PBEsol predicts that MgCdSSe (Cm, monoclinic) has a shear modulus (Hill average) of 15.69 GPa, a Young's modulus (Hill average) of 42.89 GPa, a Poisson's ratio (Hill average) of 0.366, a longitudinal speed of sound in a polycrystal of 4.279 km/s and a transverse speed of sound in a polycrystal of 1.964 km/s.
PET-OMAD-S (machine-learned potential) predicts that Cd3Pt4Al (I4/mmm) has a shear modulus (Hill average) of 55.44 GPa, a Young's modulus (Hill average) of 149.5 GPa, an elastic constant C11 of 217.2 GPa, an elastic constant C12 of 131.2 GPa, an elastic constant C13 of 141.7 GPa and an elastic constant C33 of 220.2 GPa.
MACE-MPA-0+D3(BJ) (machine-learned potential) predicts that PtCs2S2 (Immm, orthorhombic) has a shear modulus (Hill average) of 16.83 GPa, a Young's modulus (Hill average) of 43.49 GPa, a Poisson's ratio (Hill average) of 0.292, a longitudinal speed of sound in a polycrystal of 3.052 km/s, a transverse speed of sound in a polycrystal of 1.655 km/s and an elastic Debye temperature of 180.3 K.
SevenNet-l3i5 (machine-learned potential) predicts that MgAu2Sn (Pm) (remark: doubtful) has a shear modulus (Hill average) of 10.35 GPa, a Young's modulus (Hill average) of 29.56 GPa, a Poisson's ratio (Hill average) of 0.429, a longitudinal speed of sound in a polycrystal of 2.789 km/s, a transverse speed of sound in a polycrystal of 0.985 km/s and an elastic Debye temperature of 121.0 K.